DFT results

1. zinc-blende BN, B(N) center, minimum-energy configuration at every charge state: hybrid DFT (HSE06) (remark: the spin is unsure; not checked against measurements) ε(−/0) − Ev 2.55 eV, dε(0/-1)/dP, referenced to the VBM 2 meV/GPa, d[EC − ε(0/-1)]/dP 2 meV/GPa
2. monoclinic ZrO2 (P21/c), H(i)-V(O) associate, minimum-energy configuration at every charge state: hybrid DFT (HSE06) (remark: not checked against measurements) ε(2−/−) − Ev 5.12 eV, dε(-1/-2)/dP, referenced to the VBM 6 meV/GPa, d[EC − ε(-1/-2)]/dP -10 meV/GPa
3. cubic Y2O3 (Ia-3), vacancy of O, net spin 0 μB at charge 0 and 1 μB at charge -1: hybrid DFT (HSE06) ε(−/0) − Ev 5.39 eV, Ec − ε(−/0) 0.27 eV
4. 3C-SiC (F-43m), interstitial P: r²SCAN with HSE06 band edges (remark: a lower state may be missing; an unsure finite-size correction; the guest may have taken a host atom's site) ε(3+/5+) − Ev 0.63 eV, Ec − ε(3+/5+) 1.60 eV, ε(2+/3+) − Ev 1.03 eV, Ec − ε(2+/3+) 1.20 eV
5. ScAl7N8 (Cm), interstitial Cl, an ordered alloy: hybrid DFT (HSE06) (remark: a lower state may be missing; not converged with the cell's size; a charge may not be stable; the host's gap may be too narrow; the guest may have taken a host atom's site; this method missed its lab check) ε(+/2+) − Ev 2.15 eV, Ec − ε(+/2+) 3.23 eV
6. monoclinic HfO2, V(O)-Sn(Hf) associate, at the O site with 3 Hf neighbors (average distance 2.08 Å), spin moment 0 μB in the +2 charge state and 1 μB in the +1 charge state, with the +2 charge state in a metastable structure: HISS (remark: one charge is never the lowest (negative U); this method missed its lab check) ε(+/2+) − Ev 3.86 eV, Ec − ε(+/2+) 2.72 eV
7. 2H-WS2, Zn(W) center: DD-RSH-CAM (remark: a lower state may be missing) ε(−/0) − Ev 0.27 eV, Ec − ε(−/0) 1.35 eV, ε(2−/−) − Ev 1.08 eV, Ec − ε(2−/−) 0.54 eV
8. cubic diamond (C), F(C) center, minimum-energy configuration at every charge state: DFT (r2SCAN) ε(−/0) − Ev 2.97 eV, dε(0/-1)/dP, referenced to the VBM 2 meV/GPa, d[EC − ε(0/-1)]/dP 3 meV/GPa
9. AlN, As(N) center: G0W0@r²SCAN + r²SCAN relaxation energies (remark: the host's gap may be too narrow; not converged with the cell's size; not checked against measurements) ε(0/+) − Ev 1.49 eV
10. HfZrO4 (P-1), Bi on Hf's site, an ordered alloy: G0W0@r²SCAN + r²SCAN relaxation energies (remark: spin-orbit coupling matters here, and is left out; the host's gap may be too narrow; not converged with the cell's size; not checked against measurements) ε(−/+) − Ev 1.91 eV
11. GaN, F(i)-V(Ga) associate, minimum-energy configuration at every charge state: hybrid DFT (HSE06) (remark: not checked against measurements) ε(2−/−) − Ev 2.00 eV, dε(-1/-2)/dP, referenced to the VBM 6 meV/GPa, d[EC − ε(-1/-2)]/dP 33 meV/GPa
12. zinc-blende CdS (F-43m), C on S's site: hybrid DFT (HSE06) ε(−/0) − Ev 1.18 eV, Ec − ε(−/0) 0.93 eV
13. S-substitutional Re in freestanding ML 2H-MoS2: r²SCAN+rVV10 (remark: such values missed their lab check) ε(0/+) − Ev -0.01 eV, Ec − ε(0/+) 1.78 eV, vacuum-referenced (+1/0) charge transition level -6.17 eV, ε(−/0) − Ev 2.00 eV, Ec − ε(−/0) -0.24 eV, vacuum-referenced (0/-1) charge transition level -4.16 eV
14. Si2ON2 (Cmc21), H on O's site: DD-RSH-CAM (remark: the carriers may be the host's own; a charge may not be stable; the host's gap may be too wide; this method missed its lab check) ε(0/+) − Ev 4.87 eV, Ec − ε(0/+) 3.24 eV, ε(−/0) − Ev 4.94 eV, Ec − ε(−/0) 3.17 eV
15. beta-Si3N4, Rh(Si) center, net spin moment: 2 μB for charge -1, 3 μB for charge -2: DD-r²SCAN ε(2−/−) − Ev 3.61 eV, Ec − ε(2−/−) 3.34 eV
16. substrate-free 1L 2H-MoTe2 containing an intralayer Ni interstitial: hybrid DFT (HSE06) (remark: such values missed their lab check) ε(−/0) − Ev 1.40 eV, Ec − ε(−/0) 0.17 eV, vacuum-referenced (0/-1) charge transition level -3.82 eV